r2SCAN gives IrCuZn<sub>2</sub> (No. 123) a density of states at the Fermi energy of 0.25 per eV per atom.

r2SCAN+rVV10 predicts that Ni2SnTe3 (P-3m1) has a density of states at the Fermi energy of 0.60 per eV per atom.

r2SCAN predicts that Co<sub>3</sub>RuIr<sub>12</sub> (No. 123) has a density of states at the Fermi energy of 0.81 per eV per atom.

r2SCAN gives Ti<sub>6</sub>CON (No. 102) a density of states at the Fermi energy of 0.48 per eV per atom.